Simulation summary

At the r²SCAN level, an In atom (with a share of the trapped electrons; neighbours O at 2.17, 2.19, 2.20 and 2.39 Å; nearest metal In at 2.97 Å; 1.95 Å from the defect) at an O vacancy holding one H (charge -1; as H on metal; the missing O was bonded to 3 In and 1 Zn; nearest metals In at 1.7 Å, In at 2.0 Å, In at 2.3 Å, In at 3.5 Å and In at 3.9 Å) in amorphous In-Ga-Zn oxide (In:Ga:Zn = 10:1:1) (remark: not checked against measurements; a learned potential made the glass; it may ionize in a larger cell; metals trap two of the electrons, and in HSE06 such forms are almost never as stable as charge +1; without the cell's charged background, about 0.2 eV higher per unit of positive charge; with the core hole its sign may differ) shows an initial-state contribution to the In 1s binding energy shift from the average over In atoms in the defect-free film of 0.20 eV and an initial-state indium 1s core-electron binding energy minus that of the same atom without the defect of 0.09 eV.

At the r²SCAN level, an In atom (with a share of the trapped electrons; neighbours O at 2.19, 2.23, 2.35 and 2.36 Å; nearest metal Zn at 2.69 Å; 3.23 Å from the defect) at interstitial H (charge -1; as a hydroxyl; nearest metals Ga at 2.5 Å, In at 2.6 Å, Zn at 2.8 Å, Zn at 2.9 Å and In at 3.1 Å) in amorphous form of InGaZnO4 (remark: not checked against measurements; a learned potential made the glass; it may ionize in a larger cell; metals trap two of the electrons, and in HSE06 such forms are almost never as stable as charge +1; without the cell's charged background, about 0.2 eV higher per unit of positive charge; with the core hole its sign may differ) shows an initial-state contribution to the In 1s binding energy shift from the average over In atoms in the defect-free film of 0.22 eV and an initial-state indium 1s core-electron binding energy minus that of the same atom without the defect of -0.25 eV.